We ran r²SCAN on orthorhombic Co₂N [Pnnm] (+2.4% biaxial strain in the (001) plane, other dimensions held) (remark: without LO-TO splitting) and found that its highest optical phonon frequency at Γ is 570 cm⁻¹.